First-principles data

When a top La atom (originally bonded to 9 F) carrying 2 CO on (0001) facet of LaF3 (1.33 nm² surface cell) is calculated with r2SCAN+rVV10 (remark: a state may be metastable), the Bader charge of the La atom is 2.34 e, the total Bader charge of the ligands is -0.06 e, the outward displacement of the La atom is 0.31 Å, the length of the La atom's shortest bond to the surface is 2.36 Å and the number of the La atom's remaining bonds to the surface is 7.